| formula | symmetry | theory | result |
|---|---|---|---|
| tetragonal LaPt₂P₂ | P4/nmm | DFT (r2SCAN) | Im ε_inter at ħω = 0.5 eV 36; Im ε_inter at ħω = 0.75 eV 32; Im ε_inter at ħω = 1 eV 28; Im ε_inter at ħω = 1.25 eV 20; Im ε_inter at ħω = 1.5 eV 15; Im ε_inter at ħω = 2 eV 15 |
| Y3Pt5Cu2 | P4/mbm | DFT (r2SCAN) | Im ε_inter at ħω = 0.5 eV 86; Im ε_inter at ħω = 0.75 eV 64; Im ε_inter at ħω = 1 eV 42; Im ε_inter at ħω = 1.25 eV 28; Im ε_inter at ħω = 1.5 eV 26; Im ε_inter at ħω = 2 eV 17 |
| trigonal Zr₂Te₂Se | P3̄m1 | r2SCAN+rVV10 | Im ε_inter at ħω = 0.5 eV 39; Im ε_inter at ħω = 0.75 eV 9.0; Im ε_inter at ħω = 1 eV 4.0; Im ε_inter at ħω = 1.25 eV 4.5; Im ε_inter at ħω = 1.5 eV 7.8; Im ε_inter at ħω = 2 eV 19 |
| tetragonal La₂ScMg₅ | I4/mmm | DFT (r2SCAN) | Im ε_inter at ħω = 0.5 eV 64; Im ε_inter at ħω = 0.75 eV 48; Im ε_inter at ħω = 1 eV 43; Im ε_inter at ħω = 1.25 eV 34; Im ε_inter at ħω = 1.5 eV 26; Im ε_inter at ħω = 2 eV 19 |
| YbPdH3 | Pm-3m | DFT (r2SCAN) | Im ε_inter at ħω = 0.5 eV 145; Im ε_inter at ħω = 0.75 eV 33; Im ε_inter at ħω = 1 eV 11; Im ε_inter at ħω = 1.25 eV 3.8; Im ε_inter at ħω = 1.5 eV 2.0; Im ε_inter at ħω = 2 eV 4.1 |
| LaScPd2Si2 | P-3m1 | DFT (r2SCAN) | Im ε_inter at ħω = 3 eV 12; Im ε_inter at ħω = 5 eV 9.4 |
| orthorhombic SrAu₃In₃ | Pmmn | DFT (r2SCAN) | Im ε_inter at ħω = 3 eV 11; Im ε_inter at ħω = 5 eV 4.2 |
| La3ZrSb5 | P63/mcm | r2SCAN+rVV10 | Im ε_inter at ħω = 0.5 eV 24; Im ε_inter at ħω = 0.75 eV 17; Im ε_inter at ħω = 1 eV 14; Im ε_inter at ħω = 1.25 eV 18; Im ε_inter at ħω = 1.5 eV 17; Im ε_inter at ħω = 2 eV 18 |